First-principles data

## silyl-transfer reaction MoOF₄ + SiH₄ → MoO(SiH₃)F₃ + HF in the gas phase
PW6B95-D3(BJ)//ωB97X-D3(BJ) results
remark: not checked against measurements
enthalpy change from reactants to products at 298 K: 87.3 kJ/mol